Task: estimate the r2SCAN result for Ti migration by the vacancy mechanism in RhAl (Pm-3m) (on Al's site, paired with a vacancy of Al).
Answer: Bader charge on Ti at the saddle point 1.49 e, μ(Ti) at the transition state 0 Bohr magnetons, relaxation volume at the saddle point 2.7 Å3 and minimum Ti-Rh distance at the transition state 2.32 Å

Q: What does r2SCAN give for an Ti atom inserted into amorphous SiO₂ (charge 0, mean over cells' lowest sites) (remark: a learned potential made the glass)?
A: The net atomic charge of Ti from Bader analysis is 1.75 e and the total spin magnetic moment is 2 Bohr magnetons.

Task: estimate the r2SCAN result for cleavage through a sheet of Ti on Cu sites in the (100) plane of cubic Cu (Fm3̄m) (3.92 Ti per nm² or 1 per 4 primitive cells of the plane, neutral cell, cut between atomic planes 1.79 Å apart, with Ti in the crystal before cleaving).
Answer: q_Bader(Ti) 1.34 e, minimum Ti-Cu distance 2.527 Å and expansion perpendicular to the sheet 0.19 Å

Q: What does r2SCAN on r2SCAN+rVV10 geometries give for a Ti atom (bonded to 4 F, and to 3 O of the surface) of intact adsorbed TiF4 on clean (0001) face of Al₂O₃ in the alpha phase (coverage 0.73 per nm²) (remark: partly dissociated, with a bond stretched by over 18%; less sure, as electrons probably drifted into a level that the hole pulls down)?
A: The final-state Bader charge of Ti, including the core-hole charge is 2.15 e and the Bader electron gain ΔN of the adsorbate in response to core ionization (overestimates the transferred charge) is 0.87.